Computed values

We ran r²SCAN on TiMn2GaC2 in P63/mmc and found that its net magnetic moment is 0.00 μB/atom.

When WSb₂Se₅ in P1, no. 1 is calculated with r2SCAN+rVV10, the calculated band gap is 0.54 eV.

When CaBe₃O₄ in P6̄2c, no. 190 is calculated with a search for other structures (HSE06, from learned potentials' guesses), the height above the crystal of the lowest other structure that a search finds is -6 meV per atom.

When Ba₂FeCo₃As₄ in Cm, no. 8 is calculated with r²SCAN, the largest atomic moment is 2.73 μB, the magnetisation is 0.00 T and the size of the spin polarisation at Fermi level is 0.00 %.

When MnAlZrO5 in P21/c is calculated with r2SCAN+U, the density is 5.14 g/cm³ and the energy above competing phases is 106 meV/atom.

We ran r²SCAN on MnCrTa₂N₂ in P4mm, no. 99 and found that its bulk modulus is 224 GPa.

We ran r²SCAN on Ca2La3Ge5 in P21/c and found that its density is 5.37 g/cm³, its energy above competing phases is 95 meV/atom and its cohesive energy is 4.33 eV/atom.

When Fe₂S₃ in Cc, no. 9 is calculated with r²SCAN, the calculated least direct gap is 1.03 eV.

When Cr3Ge in Pm-3n is calculated with PBEsol, the net magnetic moment is 0.00 μB/atom.

When Gd₂Mg₂O₅ in Pnnm, no. 58 is calculated with r²SCAN, the density is 6.01 g/cm³, the energy above competing phases is 118 meV/atom and the cohesive energy is 6.12 eV/atom.

When LiNO₃ in P4₃32, no. 212 is calculated with derived from DFT (r2SCAN), the band gap of the r2SCAN run from which G0W0 starts is 4.40 eV.

When CrIr in P-6m2 is calculated with r²SCAN, the bulk modulus is 221 GPa.